Computed values

With PBEsol, we obtain for CaMgAgY in #216 a B0 of 45 GPa.
Calculations on BaCaZn2In2 in #164 with PET-OMat-S (machine-learned potential) yield a B0 of 33 GPa.
Calculations on Li2MgHgSb2 in #115 with PBEsol yield a B0 of 41 GPa.
Calculations on Ti3Nb3Pt2 in #25 with MACE-MPA-0 (machine-learned potential) yield a B0 of 197 GPa.